Q: What does DFT-PBEsol give for orthorhombic Ag2GeHgS2Se2 in Fmm2?
A: The B_0 is 60 GPa.

Q: What does PBEsol+D3(BJ) give for Zn4S2SeTe in Amm2?
A: The polycrystalline transverse sound velocity is 2.227 km/s and the elastic Debye temperature θ_D is 268.8 K.